Calculated properties

Compound  Symmetry  Case  Theory  Result
Li8Al6Ti7Nb8WO50  P1  no spin  r2SCAN  formation energy -2.9 eV per atom
As3 Na1 Si3  Cmc21  -  DD-r2SCANH with spin-orbit coupling  smallest vertical gap relative to the band gap E_g, both from DD-r2SCANH 0.21 eV